First-principles data

Q: What does r2SCAN give for a Ga atom (with a share of the trapped electrons; neighbours O at 1.87, 1.88 and 1.89 Å; nearest metal In at 2.70 Å; 1.62 Å from the defect) at an O vacancy (charge 0; the missing O was bonded to 2 In and 1 Ga; nearest metals Ga at 1.6 Å, In at 1.8 Å, In at 2.4 Å, Ga at 3.4 Å and In at 3.6 Å) in amorphous InGaZnO4 of low density (4.75 g/cm³) (remark: not checked against measurements; a learned potential made the glass; with the core hole its sign may differ)?
A: The initial-state chemical shift of the Ga 1s binding energy from its mean in the defect-free film is 0.32 eV and the initial-state gallium 1s core-electron binding energy minus that of the same atom without the defect is 0.48 eV.

Q: What does r2SCAN give for a Ga atom (bonded to 5 O; 3.70 Å from the defect) at interstitial H (charge -1; as H on metal; nearest metals Ga at 1.6 Å, Ga at 2.1 Å, Ga at 2.8 Å, Ga at 2.8 Å and Ga at 3.5 Å) in amorphous Ga2O3 (remark: not checked against measurements; a learned potential made the glass; usually not the lowest form at this charge; without the cell's charged background, about 0.2 eV higher per unit of positive charge; with the core hole its sign may differ)?
A: The initial-state chemical shift of the Ga 1s binding energy from its mean in the defect-free film is -0.29 eV and the initial-state gallium 1s core-electron binding energy minus that of the same atom without the defect is -0.13 eV.